When the reaction Ru(tmm)(CO)3* → Ru(tmm)(CO)2* + CO* on Al-terminated RuAl(100) precovered with 6.2 CH3 per nm² (1.61 nm² cell, tmm: trimethylenemethane) is calculated with harmonic transition-state theory on optB88-vdW//rev-vdW-DF2 (remark: the same calculation in rev-vdW-DF2 missed its lab check on clean surfaces' barriers; DFT didn't follow the whole path; may be too fast, as any rise to the separated fragments isn't counted), the log10 of the forward rate constant in s⁻¹ at 200 °C is -5.5, the log10 of the forward rate constant in s⁻¹ at 300 °C is -2.8, the log10 of the forward rate constant in s⁻¹ at 400 °C is -0.8 and the base-10 logarithm of the reaction probability per incident gas molecule at 300 °C, if not blocked by the layer is -13.7.
When the (Te_As–Be_Al) defect complex in AlAs (lowest-energy configuration for each charge state) is calculated with DD-r²SCAN (remark: not checked against measurements), the relaxation volume of the defect with charge 0 is -0.1 Å3, the slope of the defect formation energy versus biaxial strain in the (001) plane (tensile positive) for charge state 0 is 0 meV/%, the dE_f/dε for uniaxial stress ∥ [110] (ε > 0 in tension, q = 0, min. over orientations) is -2 meV/% and the strain sensitivity of the defect formation energy under [110] uniaxial tensile stress, signed maximum over orientations (q = 0) is 2 meV/%.
When CF4 on an isolated monolayer of WSe2 (molecularly adsorbed at 0.66 per nm²) is calculated with r²SCAN+rVV10 (remark: not checked against measurements), the ΔE_ads (negative means binding) is -0.18 eV.
We ran DD-r²SCAN on the (V_Zn–Al_Ga) defect complex in InGaZnO4 (P2/m) (ordered cations, spin moment of 0 μB in the 0 charge state and 1 μB in the -1 charge state, with the 0 state in a metastable geometry) (remark: one charge is never the lowest (negative U); may be a broken-symmetry spin state; such barriers missed their lab check, and real ones can be far lower) and found that its Eb (Marcus), electron capture, q = 0 is 0.39 eV and its activation barrier for capture of a hole at charge -1, Marcus model is 0.01 eV.
When a Ga atom (bonded to 5 O; 3.38 Å from the defect) at an O vacancy holding one H (charge +1; as H on metal; the missing O was bonded to 2 In and 2 Ga; nearest metals Ga at 1.8 Å, In at 2.2 Å, Ga at 2.3 Å, In at 2.4 Å and Ga at 3.4 Å) in amorphous InGaO_x (In/Ga = 2/1) is calculated with r²SCAN (remark: not checked against measurements; a learned potential made the glass; the structure isn't a minimum in HSE06; without the cell's charged background, about 0.2 eV higher per unit of positive charge; with the core hole its sign may differ), the initial-state ΔBE(Ga 1s) vs. the Ga mean in the defect-free film is 0.11 eV and the initial-state chemical shift of the Ga 1s XPS binding energy from the same atom's defect-free value is 0.06 eV.
When an O atom (neighbours In at 2.06 Å (which has 5 O), In at 2.09 Å (5 O), In at 2.10 Å (6 O); 2.58 Å from the defect) at an O vacancy holding one H (charge -1; as H on metal; the missing O was bonded to 3 In; nearest metals In at 1.9 Å, In at 2.0 Å, In at 2.4 Å, In at 3.0 Å and Ga at 3.5 Å) in amorphous oxide with a metal composition of In:Ga:Zn = 3:2:1 is calculated with LAK on r²SCAN geometries (remark: such values missed their lab check; a learned potential made the glass; metals trap two of the electrons, and in HSE06 such forms are almost never as stable as charge +1; the sign means little, as η is near 1), the NQCC C_Q for ¹⁷O is -3.29 MHz and the quadrupolar asymmetry parameter ηQ is 0.75.
We ran r²SCAN+rVV10//rev-vdW-DF2 on the reaction Ir(EtCp)(chd)* + O* → Ir(chd)* + cyclo[C(CH2CH3)(O)CHCHCHCH]* on Ir(111) precovered with 7.4 O per nm² (1.61 nm² cell, chd: 1,3-cyclohexadiene) (remark: the same calculation in rev-vdW-DF2 missed its lab check on clean surfaces' barriers; includes a transfer of charge that depends on the cell, and is probably overstated; an adsorbed state may be short-lived; the path may rise further; only an estimate, as no saddle converged) and found that its activation barrier from reactants adsorbed at infinite separation is 1.62 eV.
When an ordered monolayer of the phosphonic acid C12H27O3P (R-PO(OH)2 → RPO3H* + H*, R = dodecyl, H* on a surface anion) on bare tetragonal SrTiO3(001), SrO-ended is calculated with r²SCAN+rVV10 on rev-vdW-DF2 geometries (remark: this kind of calculation missed its lab check; at one density or more, protons moved, so the layer isn't quite the equation's product; at one density or more, includes a rearrangement of the surface), the surface coverage that minimizes the energy per molecule (out of 2.2, 3.3 and 4.95) is 2.20 molecules/nm².
When tetragonal (P42/nmc) HfO2 co-doped with 6.25 at.% Si and 6.25 at.% Ti (cation basis) (zero pressure, one Hf28Si2Ti2O64 SQS) is calculated with r²SCAN+rVV10 (remark: this method missed its lab check; the tetragonal cell is distorted, and is tetragonal only on average; the cell is held, and may deform if free), the orientationally averaged static dielectric constant, clamped cell is 43.6, the ε_min^S (static, smallest principal value) is 18.6, the intermediate principal value of the clamped static dielectric tensor is 53.8 and the maximum principal value of the clamped static dielectric tensor (constant strain) is 58.3.
We ran LC-ωPBE-D3(BJ)/SMD//B3LYP-D4 on the cleavage of the Ge–Ge bond in Ge(GeH3)(OH)F-GeH3 (Ge cluster model) by F⁻ in aqueous solution (associative pathway, 3 additional explicit waters, etchant concentration 1 mol/L) (remark: this method missed its lab check) and found that its relative free energy of the product complex (PC) at 25 °C, with the sum of the isolated reactants set to zero is 8.2 kJ/mol.
We ran HSE06 on aluminum on the gallium site near the Al2O3/GaN(0001) interface (GaN side of interface 1, the Ga-face (0001) of GaN facing Al2O3, 6.1 Å in, 4 N neighbours) (remark: one site in one model; shallow levels aren't counted) and found that its thermodynamically stable charge state for all Fermi levels in the GaN gap is 0.00 e.
We ran DD-PBE0 on HSE06 geometries on a Mo_i center in 4H-SiC (4H polytype, charge +3, spin 3/2, about C3v symmetry, nucleus: Si with 4 C at 1.88 to 1.91 Å, 3.69 Å from the atom with the most spin, mean of 3 alike) (remark: the ground state is unsure; the isotropic part lacks core polarization) and found that its isotropic HFCC of ²⁹Si is -2.87 MHz and its axial spin-dipolar term b of the ²⁹Si A-tensor (A∥ = a_iso + 2b) is -0.59 MHz.
We ran binary-encounter-Bethe (BEB) theory on G0W0 levels//ωB97X-D3(BJ) on gaseous MoCl2Br (name: bromodichloromolybdenum) (remark: not checked against measurements) and found that its total electron-impact ionization cross section at 70 eV is 16.1 Å², its total electron-impact ionization cross section at 100 eV is 15.4 Å², its total electron-impact ionization cross section at 200 eV is 11.8 Å², its total electron-impact ionization cross section at 500 eV is 6.78 Å² and its total electron-impact ionization cross section at 1000 eV is 4.07 Å².
When a freestanding (11-20) thin film (t = 1.13 nm) of MoP (P-6m2) (slab of 7 atomic layers, ordered Cl adlayer (5.6 atoms/nm²) on the top surface) is calculated with PBEsol + non-self-consistent spin-orbit coupling on rescaled r²SCAN geometries (remark: functionals differ widely on its moments; run without spin, though it may be magnetic), the electronic density of states D(EF) per atom of the conducting material is 0.840 states/(eV atom).
When an O atom (bonded to 3 In and 1 Ga; 2.53 Å from the defect) at interstitial H (charge -1; as H on metal; nearest metals Ga at 1.6 Å, In at 2.6 Å, Ga at 2.7 Å, Zn at 2.7 Å and Ga at 2.8 Å) in amorphous In-Ga-Zn oxide (In:Ga:Zn = 2:1:1) is calculated with r²SCAN (remark: such values missed their lab check; a learned potential made the glass; usually not the lowest form at this charge), the NQCC C_Q for ¹⁷O is 4.01 MHz and the quadrupolar asymmetry parameter ηQ is 0.85.
We ran rev-vdW-DF2 on the reaction Pt(CH2CHCH2)2(g) → Pt(s) + 7/4 CH2CCH2(g) + 3/4 CH4(g) (remark: this method missed its lab check, putting depositions too far uphill) and found that its electronic reaction energy ΔEr is 0.64 eV, its Gibbs free energy change at 200 °C for gaseous reactants and products each at 1 bar is -0.70 eV, its Gibbs free energy change at 300 °C for gaseous reactants and products each at 1 bar is -0.95 eV and its Gibbs free energy change at 400 °C for gaseous reactants and products each at 1 bar is -1.19 eV.
When the gas-phase protolysis InHF2 + H2 → InH2F + HF is calculated with PBE0-D3(BJ)//ωB97X-D3(BJ), the ΔHr(T = 298 K) is 37.1 kJ/mol.
When a Si vacancy with added 2 H near the interface of SiO2 on Si0.75Ge0.25(001) strained to Si (3.5 Å into the Si0.75Ge0.25 from interface 1) is calculated with r²SCAN (remark: one site in one model; a nearby site is lower; a lower state of another sort isn't counted; includes a wider rearrangement of the stack; not checked against measurements), the binding energy (positive if bound) relative to 2 separate atoms of interstitial H 8.3 Å into the Si0.75Ge0.25 (Fermi level at the VBM of Si0.75Ge0.25) is 4.03 eV and the binding energy (positive if bound) relative to 2 separate atoms of interstitial H 8.3 Å into the Si0.75Ge0.25 (Fermi level at mid-gap of Si0.75Ge0.25) is 4.40 eV.
We ran TASK on r²SCAN geometries on cubic BN (F-43m) with Be on 3.12% of the B sites (2.7×10²¹ cm⁻³) (periodic array of neutral dopants, at the undoped r2SCAN lattice, no spin-orbit coupling) (remark: the same calculation in HSE06 missed its lab check) and found that its hole optical mass is 0.729 m_0 and its ħω_p is 2.24 eV.
We ran r²SCAN on diffusion of the pair of substitutional Al and a vacancy on Ta sites along the Σ13 (31-40) twin boundary in WC-type TaN (remark: not checked against measurements; not relaxed in its magnetic state) and found that its lowest-direction migration energy relative to bulk is -0.50 eV and its migration barrier in the easiest direction minus the bulk's, plus the segregation energy is -2.50 eV.
We ran rev-vdW-DF2 on an ordered monolayer of the alkyne C12H5F17 (R-C≡CH → RCC* + ½ H2, R = 1H,1H,2H,2H-perfluorodecyl) on bare Ag(111) (3.47 molecules per nm², 1 per cell) (remark: this kind of calculation missed its lab check; such tilts were far too large) and found that its chain tilt angle from the surface normal is 36 deg.
When an O atom (bonded to 2 In and 1 Ga; 3.06 Å from the defect) at interstitial H (charge +1; as a hydroxyl; nearest metals In at 2.5 Å, Ga at 2.7 Å, In at 2.7 Å, In at 2.8 Å and Ga at 2.9 Å) in amorphous InGaO_x (In/Ga = 1/1) is calculated with LAK on r²SCAN geometries (remark: such values missed their lab check; a learned potential made the glass), the NQCC C_Q for ¹⁷O is 4.48 MHz.
When the recoil ejection of F from the surface of initially bare Mo(100), then modified (added F: 15.2 per nm²) (kick along the outward normal to the F atom, which has 2 F-Mo bonds to the surface and is outermost, 0.79 nm² cell at 0 K) is calculated with r²SCAN (remark: this method missed its lab check on differences between elements' cohesive energies), the unrelaxed removal energy of neutral F (all atoms fixed) is 4.69 eV.
We ran HSE06 on r²SCAN+rVV10 geometries on Te-substituted 2H-WS2 (P63/mmc, 6.25% of the S sublattice, 2.3×10²¹ dopants/cm³) (bulk layered compound, periodic impurities in the neutral charge state, lattice vectors from r2SCAN+rVV10 before doping, SOC off) (remark: not checked against measurements) and found that its doping-induced energy shift of the bottom level of the split CB edge manifold is -0.136 eV, its unfolded spectral weight of the lowest component of the split conduction band minimum is 48 %, its dopant-induced shift of the second-lowest CBM sublevel is -0.033 eV, its CB-edge spectral weight in the 2nd-lowest split level is 32 %, its shift of the third-lowest component of the split CBM relative to the undoped CBM is 0.021 eV and its share of spectral weight in the third-lowest sublevel of the split CBM is 16 %.